Relaxed structures from a DFT study of interstitial H at the Al core of the 30° Shockley partial in AlAs (F-43m)

They can include metastable forms and reference structures, such as a clean host or a free molecule. Learned potentials proposed many of the starting structures, and made any amorphous part.

The defect in the dipole's cell (Al288As288H, charge -1), relaxed in r2SCAN:
577
Lattice="21.4726 -19.6914 0.9582 20.3661 19.6914 -0.876 0 0 16.0645" pbc="T T T"
As 12.51 9.421 -0.373
Al 28.768 10.236 -0.311
As 17.217 6.142 -0.205
As 24.187 6.13 -0.177
Al 26.499 6.948 -0.23
Al 19.543 6.951 -0.174
As 19.512 9.409 -0.184
As 26.463 9.406 -0.232
Al 14.847 10.234 -0.25
Al 21.833 10.223 -0.18
As 14.873 12.695 -0.22
Al 24.145 13.499 -0.174
As 21.832 12.683 -0.142
Al 17.204 13.511 -0.146
As 17.271 15.971 -0.057
As 24.168 15.959 -0.097
Al 15.241 0.417 0.034
Al 19.602 16.805 -0.036
As 12.995 -0.46 0.123
Al 13.018 -2.924 0.278
As 31.711 -3.617 0.414
Al 10.744 -6.308 0.466
Al 31.671 -6.081 0.49
As 10.779 -3.895 0.47
As 8.4 -7.012 0.595
Al 6.1 -2.899 0.712
Al 34.042 -2.834 0.847
As 6.149 -0.427 0.85
Al 3.909 0.445 0.959
As 41.278 -0.423 1.069
Al 38.974 0.409 1.135
As 34.215 -0.382 1.24
As 4.235 2.887 1.208
Al 6.595 3.688 1.272
As 6.653 6.147 1.371
Al 34.545 3.752 1.482
As 34.587 6.203 1.515
As 32.24 3.028 1.639
Al 8.999 6.938 1.551
Al 11.346 10.266 1.617
As 11.441 2.819 1.662
As 13.706 6.14 1.709
Al 29.954 7.01 1.66
As 29.938 9.458 1.679
As 9.597 -0.613 1.755
Al 13.765 3.682 1.781
Al 27.727 3.687 1.825
As 20.707 6.132 1.841
As 27.661 6.151 1.774
Al 23.026 6.946 1.83
Al 16.039 6.956 1.79
As 16.02 9.415 1.77
As 22.991 9.405 1.824
Al 18.348 10.23 1.823
Al 25.306 10.219 1.784
As 25.296 12.677 1.817
As 30.099 -0.403 1.949
As 18.459 2.861 1.887
As 25.425 2.855 1.887
Al 20.781 3.674 1.897
As 18.362 12.69 1.863
Al 20.684 13.51 1.877
Al 23.055 16.804 1.939
As 23.263 -0.431 2.025
Al 18.615 0.407 2.044
Al 25.571 0.391 1.981
As 20.737 15.97 1.965
Al 23.456 -2.895 2.109
As 16.308 -0.414 2.096
Al 11.788 0.405 2.051
As 18.757 -16.817 2.212
Al 21.07 -15.985 2.171
As 21.143 -13.524 2.247
Al 21.15 -6.14 2.237
As 21.111 -3.685 2.163
Al 16.444 -2.872 2.204
Al 16.527 -12.687 2.31
Al 23.465 -12.702 2.253
As 16.534 -10.231 2.332
As 23.493 -10.243 2.278
Al 18.848 -9.416 2.283
Al 25.82 -9.419 2.317
As 18.83 -6.959 2.264
As 25.816 -6.963 2.28
Al 14.183 -6.165 2.349
As 14.143 -3.705 2.305
As 28.144 -3.711 2.288
Al 30.447 -2.824 2.336
Al 32.228 0.68 2.325
Al 28.151 -6.155 2.359
Al 9.563 -3.015 2.396
As 30.495 -10.279 2.463
Al 11.894 -9.45 2.466
As 11.881 -7 2.497
As 32.839 -6.954 2.529
Al 7.238 -6.205 2.615
Al 35.18 -6.158 2.739
As 7.252 -3.753 2.67
Al 7.5 0.416 2.736
As 35.246 -3.699 2.837
Al 37.593 -2.887 2.922
As 2.841 -0.422 2.977
Al 0.548 0.42 3.036
As 37.819 -0.431 3.123
Al 35.513 0.37 3.226
As 7.819 2.825 3.265
As 35.664 2.856 3.451
Al 33.431 6.997 3.543
Al 10.189 3.593 3.603
As 10.182 6.075 3.588
As 12.513 9.415 3.649
Al 31.143 3.824 3.68
As 31.102 6.26 3.665
Al 12.512 6.942 3.697
Al 28.777 10.247 3.701
As 14.944 2.858 3.829
As 28.884 2.869 3.829
As 17.211 6.134 3.812
As 24.191 6.135 3.836
Al 19.539 6.949 3.843
Al 26.501 6.96 3.784
As 19.513 9.409 3.833
As 26.469 9.419 3.783
Al 14.847 10.235 3.769
Al 21.835 10.226 3.836
As 14.867 12.699 3.802
Al 24.16 13.51 3.842
As 21.95 2.854 3.912
Al 17.278 3.675 3.877
Al 24.26 3.674 3.884
As 21.843 12.689 3.874
Al 17.199 13.511 3.875
As 24.215 15.976 3.918
As 19.799 -0.42 4.045
As 26.697 -0.424 4.029
Al 22.103 0.395 4.017
Al 29.001 0.389 3.976
As 17.258 15.971 3.974
Al 19.586 16.803 3.987
Al 15.086 0.41 4.07
As 22.221 -16.81 4.173
Al 17.598 -15.995 4.235
Al 24.55 -15.979 4.181
As 17.618 -3.693 4.204
As 24.579 -3.694 4.19
Al 19.932 -2.876 4.159
Al 26.905 -2.876 4.218
As 12.748 -0.428 4.187
As 17.669 -13.528 4.303
As 24.626 -13.521 4.264
Al 19.982 -12.704 4.263
Al 26.96 -12.702 4.327
As 20.003 -10.242 4.289
As 26.997 -10.24 4.34
Al 22.325 -9.421 4.282
As 15.357 -6.972 4.34
As 22.312 -6.963 4.258
Al 17.667 -6.15 4.272
Al 24.642 -6.148 4.276
Al 12.957 -2.883 4.297
As 13.07 -10.251 4.443
Al 15.376 -9.427 4.352
Al 29.335 -9.425 4.45
As 29.355 -6.955 4.394
As 31.723 -3.587 4.423
Al 10.688 -6.148 4.489
Al 31.681 -6.074 4.503
As 10.644 -3.656 4.5
As 8.393 -6.99 4.61
Al 6.171 -2.898 4.724
As 6.435 -0.432 4.817
Al 34.09 -2.857 4.855
Al 4.093 0.414 4.946
Al 32.298 0.668 4.908
As 41.214 -0.423 5.099
Al 38.917 0.412 5.172
As 4.265 2.871 5.214
As 34.435 -0.447 5.278
Al 6.613 3.679 5.27
As 6.663 6.141 5.374
Al 34.567 3.754 5.483
As 34.593 6.204 5.534
Al 9.005 6.935 5.561
Al 11.347 10.272 5.632
As 11.397 2.787 5.702
As 32.279 3.004 5.661
As 13.694 6.121 5.732
Al 29.947 7.018 5.689
As 29.934 9.463 5.698
Al 13.741 3.656 5.809
Al 27.713 3.688 5.819
As 27.655 6.151 5.786
Al 16.031 6.946 5.807
Al 23.026 6.945 5.844
As 16.017 9.408 5.787
As 22.99 9.403 5.84
Al 18.346 10.225 5.839
Al 25.304 10.216 5.801
As 25.291 12.672 5.839
As 18.463 2.861 5.9
As 25.411 2.857 5.899
Al 20.783 3.674 5.91
As 20.708 6.132 5.856
As 18.363 12.686 5.877
Al 20.685 13.509 5.89
Al 23.06 16.809 5.942
As 16.326 -0.421 6.047
As 30.285 -0.36 5.974
Al 18.626 0.406 6.027
Al 25.535 0.396 6.016
As 20.741 15.97 5.974
As 23.233 -0.426 6.053
As 18.744 -16.816 6.23
Al 21.061 -15.984 6.19
As 21.078 -3.692 6.19
Al 16.441 -2.877 6.198
Al 23.399 -2.881 6.179
As 21.138 -13.523 6.264
Al 16.532 -12.686 6.326
Al 23.461 -12.696 6.271
As 23.493 -10.237 6.294
Al 18.847 -9.419 6.302
Al 25.824 -9.419 6.338
As 18.823 -6.962 6.285
As 25.823 -6.959 6.304
Al 14.185 -6.171 6.347
Al 21.142 -6.149 6.26
As 14.141 -3.714 6.28
As 28.129 -3.668 6.257
Al 30.459 -2.793 6.349
Al 11.658 0.389 6.269
As 16.533 -10.23 6.354
Al 11.892 -9.455 6.449
As 11.882 -7.007 6.443
Al 28.157 -6.131 6.371
As 30.5 -10.283 6.479
As 32.837 -6.944 6.549
Al 7.233 -6.217 6.643
Al 9.536 -3.011 6.634
As 7.23 -3.77 6.724
Al 35.178 -6.157 6.768
As 35.228 -3.698 6.884
As 2.869 -0.415 6.922
Al 37.575 -2.88 6.953
Al 0.569 0.42 7.007
Al 7.367 0.441 6.959
As 37.773 -0.42 7.183
As 9.54 -0.605 7.255
Al 35.47 0.431 7.319
As 7.78 2.859 7.301
As 35.663 2.892 7.48
Al 10.167 3.608 7.633
As 10.176 6.083 7.605
Al 33.423 7.003 7.557
Al 31.117 3.761 7.671
As 31.108 6.215 7.671
Al 12.507 6.95 7.713
As 12.51 9.425 7.667
Al 28.767 10.237 7.721
As 14.967 2.858 7.842
As 28.851 2.885 7.833
As 17.217 6.141 7.828
Al 26.495 6.95 7.801
As 19.513 9.408 7.849
As 26.462 9.407 7.799
Al 14.848 10.233 7.786
As 14.872 12.695 7.821
Al 29.033 0.43 7.924
As 21.943 2.855 7.931
Al 17.289 3.686 7.89
Al 24.256 3.671 7.905
As 24.184 6.131 7.854
Al 19.543 6.95 7.859
Al 21.833 10.223 7.852
As 21.832 12.683 7.891
Al 17.203 13.511 7.89
Al 24.145 13.5 7.859
As 24.169 15.959 7.936
As 26.727 -0.413 8.016
Al 22.069 0.397 8.046
As 17.265 15.97 7.988
Al 19.598 16.805 8.002
As 19.756 -0.417 8.068
Al 15.241 0.416 8.066
As 22.227 -16.811 8.181
Al 24.557 -15.983 8.185
As 17.583 -3.691 8.222
As 24.581 -3.69 8.209
Al 19.894 -2.873 8.18
Al 26.912 -2.867 8.219
As 12.995 -0.461 8.155
Al 17.604 -15.989 8.26
As 17.67 -13.525 8.322
As 24.629 -13.525 8.272
Al 19.983 -12.703 8.282
Al 26.965 -12.716 8.337
As 20.004 -10.243 8.306
Al 22.325 -9.424 8.301
As 22.311 -6.965 8.275
Al 17.651 -6.149 8.29
Al 24.637 -6.147 8.296
Al 13.019 -2.925 8.31
As 26.996 -10.251 8.356
Al 15.362 -9.425 8.369
As 15.337 -6.967 8.359
As 29.343 -6.955 8.406
As 13.047 -10.231 8.459
Al 29.331 -9.428 8.461
Al 10.744 -6.308 8.498
Al 31.67 -6.074 8.525
As 10.78 -3.896 8.502
As 31.679 -3.591 8.452
As 8.4 -7.012 8.627
Al 6.101 -2.9 8.745
Al 34.035 -2.824 8.884
As 6.15 -0.427 8.883
Al 3.909 0.444 8.992
As 41.278 -0.423 9.103
Al 38.975 0.408 9.173
As 4.235 2.886 9.24
As 34.211 -0.377 9.267
Al 6.595 3.687 9.303
As 6.653 6.145 9.402
Al 34.54 3.746 9.514
As 34.582 6.198 9.547
Al 9.002 6.929 9.58
As 11.441 2.818 9.695
As 32.233 3.021 9.669
As 13.707 6.14 9.742
Al 29.952 7.009 9.692
As 29.936 9.457 9.71
Al 11.34 10.282 9.652
As 9.598 -0.614 9.788
Al 13.765 3.681 9.814
As 27.658 6.15 9.801
Al 16.039 6.956 9.823
As 16.021 9.414 9.805
Al 25.305 10.219 9.817
As 25.297 12.677 9.85
As 18.459 2.86 9.921
As 25.415 2.857 9.916
Al 20.78 3.673 9.932
Al 27.717 3.687 9.857
As 20.707 6.131 9.874
Al 23.025 6.947 9.863
As 22.991 9.406 9.856
Al 18.349 10.229 9.856
As 18.362 12.689 9.897
Al 20.684 13.509 9.911
As 30.076 -0.435 9.963
Al 25.558 0.396 10.021
As 20.738 15.969 9.999
Al 23.056 16.804 9.972
As 16.307 -0.415 10.129
As 23.248 -0.423 10.055
Al 11.789 0.404 10.084
Al 18.613 0.406 10.081
As 18.757 -16.819 10.246
Al 21.07 -15.988 10.205
As 21.059 -3.695 10.194
As 28.1 -3.694 10.247
Al 16.444 -2.873 10.24
Al 23.372 -2.881 10.188
As 21.141 -13.528 10.28
Al 16.523 -12.692 10.342
Al 23.464 -12.707 10.286
As 23.489 -10.248 10.311
Al 18.841 -9.423 10.316
As 18.818 -6.966 10.295
As 25.808 -6.974 10.319
Al 21.136 -6.151 10.275
As 14.143 -3.706 10.339
Al 32.208 0.667 10.341
As 16.528 -10.236 10.364
Al 25.818 -9.432 10.354
Al 14.182 -6.166 10.382
Al 28.138 -6.15 10.388
Al 9.565 -3.015 10.428
Al 30.429 -2.836 10.423
As 30.501 -10.292 10.488
Al 11.893 -9.452 10.499
As 11.88 -7.002 10.529
As 32.824 -6.929 10.575
Al 7.239 -6.205 10.647
As 7.254 -3.753 10.702
Al 35.169 -6.15 10.774
Al 7.501 0.416 10.769
As 35.209 -3.692 10.886
Al 37.567 -2.887 10.961
As 2.841 -0.423 11.009
Al 0.548 0.418 11.07
As 37.81 -0.431 11.156
Al 35.502 0.367 11.265
As 7.819 2.825 11.297
As 35.66 2.854 11.483
Al 10.189 3.593 11.636
As 10.182 6.074 11.621
Al 33.429 6.995 11.576
Al 31.136 3.82 11.71
As 31.099 6.258 11.696
Al 12.51 6.945 11.727
As 12.511 9.419 11.677
Al 28.778 10.247 11.734
As 17.212 6.133 11.845
Al 26.502 6.959 11.816
As 26.469 9.418 11.814
Al 14.844 10.239 11.801
As 14.863 12.702 11.833
As 14.944 2.857 11.862
As 21.95 2.853 11.947
As 28.874 2.871 11.853
Al 17.279 3.674 11.912
Al 24.259 3.677 11.92
As 24.191 6.137 11.868
Al 19.539 6.948 11.877
As 19.514 9.408 11.865
Al 21.836 10.226 11.869
As 21.845 12.688 11.906
Al 17.195 13.512 11.906
Al 24.161 13.51 11.874
As 24.217 15.975 11.95
Al 28.974 0.392 11.993
As 17.253 15.971 12.003
Al 19.581 16.803 12.017
As 19.798 -0.421 12.081
As 26.676 -0.437 12.053
Al 15.087 0.409 12.105
Al 22.102 0.394 12.064
As 22.22 -16.812 12.207
Al 24.549 -15.984 12.213
As 17.616 -3.695 12.244
As 24.516 -3.707 12.214
Al 19.93 -2.877 12.215
Al 26.828 -2.903 12.173
As 12.749 -0.428 12.22
Al 17.593 -15.998 12.268
As 17.664 -13.531 12.335
As 24.624 -13.526 12.297
Al 19.978 -12.708 12.295
As 19.995 -10.248 12.321
Al 22.316 -9.43 12.315
As 22.296 -6.973 12.292
Al 17.666 -6.151 12.309
Al 24.624 -6.161 12.312
Al 12.96 -2.883 12.332
Al 26.957 -12.71 12.359
As 26.993 -10.25 12.375
Al 15.375 -9.428 12.385
As 15.356 -6.973 12.374
As 29.357 -6.984 12.4
As 13.069 -10.252 12.475
Al 29.336 -9.442 12.468
Al 10.689 -6.148 12.522
Al 31.656 -6.018 12.547
As 10.646 -3.656 12.533
As 8.393 -6.99 12.642
As 31.596 -3.532 12.585
Al 6.172 -2.898 12.756
As 6.436 -0.432 12.849
Al 34.001 -2.858 12.894
Al 32.273 0.667 12.927
Al 4.093 0.413 12.978
As 41.21 -0.424 13.131
Al 38.91 0.409 13.205
As 4.265 2.87 13.247
As 34.409 -0.447 13.308
Al 6.613 3.678 13.303
As 6.662 6.139 13.407
Al 34.562 3.755 13.514
As 34.593 6.205 13.566
Al 9.004 6.937 13.593
As 11.396 2.789 13.736
As 32.276 3.004 13.689
Al 29.949 7.018 13.722
As 29.935 9.464 13.73
Al 11.342 10.278 13.659
Al 13.741 3.657 13.84
As 13.694 6.122 13.761
As 27.657 6.153 13.817
Al 16.03 6.947 13.838
As 16.017 9.408 13.816
Al 25.305 10.215 13.834
As 18.466 2.86 13.934
As 25.415 2.862 13.928
Al 20.786 3.673 13.946
Al 27.718 3.689 13.858
As 20.71 6.131 13.889
Al 23.028 6.944 13.878
As 22.991 9.403 13.873
Al 18.346 10.225 13.87
As 18.363 12.686 13.907
As 25.292 12.671 13.871
Al 20.685 13.509 13.921
As 30.254 -0.324 13.971
Al 25.533 0.401 14.047
As 20.743 15.97 14.002
Al 23.06 16.809 13.972
As 28.014 -3.824 14.095
As 16.329 -0.421 14.082
As 23.239 -0.436 14.09
Al 18.63 0.406 14.065
Al 21.056 -15.989 14.223
As 21.105 -3.687 14.235
Al 16.445 -2.877 14.238
As 18.74 -16.819 14.263
As 21.131 -13.53 14.296
Al 23.452 -12.708 14.304
As 23.476 -10.255 14.326
Al 18.847 -9.416 14.337
As 18.827 -6.959 14.32
As 25.78 -6.999 14.34
Al 21.147 -6.142 14.303
As 14.144 -3.713 14.316
Al 23.448 -2.894 14.279
Al 11.658 0.391 14.302
Al 16.531 -12.685 14.358
As 16.534 -10.229 14.387
Al 25.801 -9.444 14.372
Al 14.187 -6.17 14.382
Al 28.113 -6.219 14.36
As 30.497 -10.283 14.509
Al 11.894 -9.454 14.482
As 11.883 -7.006 14.476
As 32.83 -6.941 14.571
Al 30.167 -2.713 14.609
Al 7.234 -6.217 14.675
Al 9.536 -3.011 14.666
Al 35.168 -6.15 14.797
As 7.231 -3.77 14.757
As 35.218 -3.691 14.898
Al 37.565 -2.879 14.978
As 2.869 -0.415 14.954
Al 0.568 0.419 15.037
Al 7.367 0.441 14.992
As 37.763 -0.42 15.214
As 9.54 -0.605 15.287
Al 35.457 0.43 15.345
As 7.78 2.86 15.335
As 35.66 2.893 15.511
As 10.174 6.087 15.64
Al 33.428 7.009 15.59
Al 10.166 3.611 15.666
Al 31.12 3.767 15.702
As 31.115 6.221 15.703
Al 12.507 6.948 15.743
As 14.967 2.86 15.874
As 28.86 2.898 15.869
Al 17.289 3.687 15.922
Al 24.264 3.669 15.939
H 29.123 -2.19 15.997
As 26.736 -0.375 16.036
Al 29.044 0.433 15.955
As 21.949 2.853 15.965
As 19.767 -0.418 16.104
Al 22.083 0.394 16.082
As 22.226 -16.812 16.213
Al 24.557 -15.984 16.218
As 24.772 -3.622 16.244
Al 19.916 -2.876 16.221
Al 27.346 -2.763 16.176
Al 17.601 -15.988 16.291
As 24.628 -13.527 16.304
Al 19.984 -12.698 16.314
As 20.011 -10.236 16.339
Al 22.332 -9.408 16.333
As 22.336 -6.947 16.309
Al 17.656 -6.146 16.325
Al 24.657 -6.072 16.327
As 17.597 -3.687 16.259
As 17.671 -13.522 16.354
Al 26.964 -12.717 16.37
As 26.994 -10.255 16.387
Al 15.366 -9.421 16.402
As 15.341 -6.963 16.393
As 29.335 -6.953 16.425
As 13.051 -10.226 16.492
Al 29.328 -9.423 16.491
